C13H6F4O4Te (P212121) by rVV10 -> ΔH$_f$ -0.48 eV atom⁻¹
KBrI6 (R-3m) by PET-OMat-S (machine-learned potential) (remark: doubtful: it relaxed to a cell whose proportions differ from the given one's by over 8%) -> ΔH$_f$ -0.57 eV atom⁻¹
Sr$_2$PtGe (R3m) by r²SCAN -> ΔH$_f$ -0.79 eV atom⁻¹
Rh$_4$CuNiAl$_6$ (C2/m) by HSE06 -> ΔH$_f$ -1.03 eV atom⁻¹
VRh$_8$ (I4/mmm) by HSE06 (remark: doubtful: it includes the strain energy of another functional's geometry) -> ΔH$_f$ -0.23 eV atom⁻¹
CoNi$_3$GeSi$_3$ (R3) by r²SCAN+rVV10 -> ΔH$_f$ -0.33 eV atom⁻¹
YMn2PbSi (I4mm, no. 107) by LDA (remark: not the ground state) -> ΔH$_f$ -0.20 eV atom⁻¹
Fe$_7$Re$_6$ (R$\bar{3}$m) by r²SCAN (remark: doubtful: it includes the strain energy of another functional's geometry) -> ΔH$_f$ 0.14 eV atom⁻¹
ordered Sn$_{0.25}$Si$_{0.75}$ (P$\bar{4}$m2) by r²SCAN -> ΔH$_f$ 0.13 eV atom⁻¹
NbMoGa$_6$ (P4/mmm) by LDA (remark: doubtful: it includes the strain energy of another functional's geometry) -> ΔH$_f$ -0.24 eV atom⁻¹
PdSe (Fm$\bar{3}$m) by HSE06 (remark: doubtful: it includes the strain energy of another functional's geometry) -> ΔH$_f$ -0.27 eV atom⁻¹
Hf2SiGeO8 (I-4m2) by SCAN+rVV10 -> ΔH$_f$ -3.24 eV atom⁻¹
AgAu (Pmma) by r²SCAN -> ΔH$_f$ -0.07 eV atom⁻¹; vs experimental value: Ag0.5Au0.5 (alloy, Fm-3m): formation enthalpy -0.95 kcal/mol (solid solution)
MnAu$_3$Mg (P2$_1$/m) by r²SCAN+rVV10 (remark: doubtful: it includes the strain energy of another functional's geometry) -> ΔH$_f$ -0.40 eV atom⁻¹
Ti$_2$Rh$_8$Zn$_3$InGa$_2$ (I4/mmm) by r²SCAN+rVV10 (remark: doubtful: it includes the strain energy of another functional's geometry) -> ΔH$_f$ -0.74 eV atom⁻¹
BaAl$_2$GeO$_6$ (R$\bar{3}$) by HSE06 -> ΔH$_f$ -2.77 eV atom⁻¹